DFT results

1. Pu2LiKCl8 [P2/m, No. 10]: r²SCAN+rVV10 calculated VBM–CBM gap 1.09 eV
2. NiRbFr2F6 [I4/mmm, No. 139]: HSE06 max abs(m) in Ni atomic spheres 0.85 μ_B
3. Na3Eu2(BO3)3 [Amm2]: r2SCAN 5d-projected electron count per Eu site in the occupied bands 1.1, occupied Eu 5d band centre relative to the VBM -3.22 eV, 4f-projected electron count per Eu site in the occupied bands 6.2, occupied Eu 4f band centre relative to the VBM -0.91 eV, 2p-projected electron count per B site in the occupied bands 1.1, occupied B 2p band centre relative to the VBM -4.35 eV
4. phenacite-type ZnLiAsO4: r2SCAN E(VB) − E(VB−1) 0.01 eV
5. Ni2ScSi2 [P4/nmm, No. 129]: r2SCAN cell volume per atom 13.6 Å^3/atom
6. PuLi2NaBr6 [R3, No. 146]: HSE06 calculated VBM–CBM gap 3.45 eV
7. Al5PtIr4 [P4/mmm, No. 123]: r2SCAN bulk modulus 239 GPa
8. AlNbZr2 [P4/mmm, No. 123]: r2SCAN PDOS(EF) of zirconium 4d orbitals per eV per atom of Zr 0.93, PDOS(EF) of niobium 4d orbitals per eV per atom of Nb 1.48, PDOS(EF) of aluminum 3p orbitals per eV per atom of Al 0.58
9. CoLaB3O7 [Cmme, No. 67]: r²SCAN+U magnetic moment per atom 0.00 μ_B/atom
10. Mo5WV2Ta [Cmc2_1, No. 36]: r2SCAN density of states at the Fermi level 0.50 per eV per atom
11. SnCuBiTe3 [P2_1/m, No. 11]: r²SCAN+rVV10 elastic stiffness constant C44 6.5 GPa, elastic stiffness constant C55 12.0 GPa, elastic stiffness constant C66 38.1 GPa, elastic stiffness constant C15 2.7 GPa, elastic stiffness constant C25 1.0 GPa, elastic stiffness constant C35 4.1 GPa
12. RhNi2Mn [I-4m2, No. 119]: r2SCAN reflectivity at 450 nm 66 %, reflectivity at 550 nm 65 %, reflectivity at 633 nm 66 %, reflectivity at 650 nm 66 %
13. CdPtSr [Pnma, No. 62]: r2SCAN Drude plasma frequency 3.98 eV, vF,rms 6.55 ×10⁵ m/s, bulk resistivity × electron mean free path 21.3 ×10⁻¹⁶ Ω m², lowest free-carrier plasma energy 3.77 eV, Drude plasma energy (maximum over directions) 4.29 eV, ρλ product along the best axis 18.8 ×10⁻¹⁶ Ω m²
14. MoTiN [P4/nmm, No. 129]: r2SCAN 3d-projected electron count per Ti site in the occupied bands 2.5, DOS-weighted average of E − EF over occupied Ti 3d states -3.30 eV, 4d-projected electron count per Mo site in the occupied bands 5.1, DOS-weighted average of E − EF over occupied Mo 4d states -2.47 eV, 2p-projected electron count per N site in the occupied bands 4.2, DOS-weighted average of E − EF over occupied N 2p states -5.31 eV
15. CuAgCl4 [C2/c, No. 15]: r²SCAN+U+rVV10 cell volume per atom 23.1 Å^3/atom
16. Ba12Pd5O2 [C2/m]: r2SCAN ΔHf -0.85 eV per atom
17. InZrPd2 [Fm-3m, No. 225]: r2SCAN Drude plasma frequency 4.42 eV, vF,rms 4.51 ×10⁵ m/s, bulk resistivity × electron mean free path 12.0 ×10⁻¹⁶ Ω m²
18. AlGa3Hf2 [Cmmm, No. 65]: r2SCAN Drude plasma frequency 4.42 eV, vF,rms 6.72 ×10⁵ m/s, bulk resistivity × electron mean free path 17.8 ×10⁻¹⁶ Ω m², lowest free-carrier plasma energy 3.63 eV, Drude plasma energy (maximum over directions) 4.84 eV, ρλ product along the best axis 14.1 ×10⁻¹⁶ Ω m²
19. PtNbTa [Fmm2, No. 42]: r2SCAN ΔHf -0.46 eV per atom
20. RuCoMg2La6 [Fm-3m, No. 225]: r2SCAN PDOS(EF) of lanthanum 5d orbitals per eV per atom of La 1.28, PDOS(EF) of lanthanum 4f orbitals per eV per atom of La 0.13, PDOS(EF) of cobalt 3d orbitals per eV per atom of Co 0.21, PDOS(EF) of ruthenium 4d orbitals per eV per atom of Ru 0.21
21. LuFe4Al8 [I4/mmm]: r2SCAN Drude plasma frequency 3.99 eV, vF,rms 4.44 ×10⁵ m/s, bulk resistivity × electron mean free path 15.4 ×10⁻¹⁶ Ω m², lowest free-carrier plasma energy 3.02 eV, Drude plasma energy (maximum over directions) 4.40 eV, ρλ product along the best axis 12.7 ×10⁻¹⁶ Ω m²
22. Bi4SeS5 [C2/m, No. 12]: r²SCAN shifted to the HSE06 gap + SOC index of refraction at 589 nm for light polarized 6° from the c-axis 3.89, nb(589 nm) 4.18, refractive index at 589 nm for light polarized almost perpendicular to the bc plane 4.29
23. La3LiGeS7 [P6_3, No. 173]: r2SCAN ΔHf -1.94 eV per atom
24. NpGaIn2Br6 [R3, No. 146]: r²SCAN+rVV10 shifted to the HSE06 gap refractive index in the long-wavelength limit 2.02, electronic dielectric constant 4.10, index of refraction at 589 nm 2.10, long-wavelength birefringence 0.033, Δn at 589 nm 0.033, Abbe number Vd 20